Calculated properties

According to PBE+U, rhombohedral Ag$_{2}$MnCr$_{3}$O$_{8}$ [R3m] has a lattice constant a of 6.126 Å and a lattice constant c of 15.58 Å.
At the r2SCAN level, monoclinic HfZrO$_{4}$ [Pc] (at 8 GPa) shows a lattice constant a of 5.022 Å, a lattice constant b of 5.193 Å, a lattice constant c of 5.138 Å, a density of 8.357 g/cm³, a mean distance to the nearest neighbour of 2.053 Å and a shortest distance from O to its first shell of neighbours of 2.016 Å.
According to PBEsol, tetragonal ReMoO$_{6}$ [P4mm] has a lattice constant a of 5.330 Å, a lattice constant c of 3.802 Å, a density of 5.813 g/cm³, a mean distance to the nearest neighbour of 1.841 Å, a shortest distance from O to its first shell of neighbours of 1.795 Å and a longest distance from O to its first shell of neighbours of 2.007 Å.
At the PBE+U level, Mg3Mn2O7 [Cmc21] shows a lattice constant a of 17.70 Å, a lattice constant b of 5.052 Å and a lattice constant c of 5.265 Å.
At the PBEsol level, a freestanding sheet of Sc$_{2}$Se$_{2}$Te shows a lattice constant a of 3.932 Å, a mean distance to the nearest neighbour of 2.677 Å, a height between the outermost atoms of 6.443 Å, a shortest distance from Se to its first shell of neighbours of 2.596 Å and a longest distance from Se to its first shell of neighbours of 2.596 Å.
According to PBE, filled skutterudite CaOs4Sb12 [Im-3] has a lattice constant a of 9.434 Å, a density of 8.947 g/cm³ and a mean distance to the nearest neighbour of 2.707 Å.
At the PBEsol level, orthorhombic Hf$_{2}$ZrTiO$_{8}$ [Pmm2] shows a lattice constant a of 3.525 Å, a lattice constant b of 3.526 Å, a lattice constant c of 10.31 Å, a density of 8.086 g/cm³ and a mean distance to the nearest neighbour of 2.021 Å.
According to PBEsol, CdSn4S5 [I4/mmm] (+1.5% biaxial strain in the (001) plane) has a lattice constant a of 4.097 Å, a lattice constant c of 28.23 Å, a density of 5.240 g/cm³, a mean distance to the nearest neighbour of 2.676 Å, a shortest distance from Cd to its first shell of neighbours of 2.600 Å and a longest distance from Cd to its first shell of neighbours of 2.897 Å.
At the PBE level, GeSi5 [Amm2] shows a lattice constant a of 6.412 Å, a lattice constant b of 3.882 Å, a lattice constant c of 20.17 Å, a density of 2.819 g/cm³ and a mean distance to the nearest neighbour of 2.371 Å.
According to PBE, Ni2Ge [Pnma] (+1% biaxial strain in the (100) plane) has a lattice constant a of 5.082 Å, a lattice constant b of 3.875 Å, a lattice constant c of 7.360 Å, a density of 8.708 g/cm³, a mean distance to the nearest neighbour of 2.406 Å and a shortest distance from Ni to its first shell of neighbours of 2.393 Å.
At the LDA level, Sr2ZrRuO6 [P4/mbm] shows a lattice constant a of 5.527 Å, a lattice constant c of 8.091 Å, a density of 6.228 g/cm³, a mean distance to the nearest neighbour of 2.100 Å, a shortest distance from Zr to its first shell of neighbours of 2.040 Å and a longest distance from Zr to its first shell of neighbours of 2.064 Å.
According to PBE, orthorhombic ScGaTa$_{2}$O$_{8}$ [Imm2] (at 2.5 GPa) has a lattice constant a of 6.655 Å, a lattice constant b of 6.720 Å, a lattice constant c of 6.210 Å, a density of 7.229 g/cm³, a mean distance to the nearest neighbour of 1.981 Å and a shortest distance from Ta to its first shell of neighbours of 1.933 Å.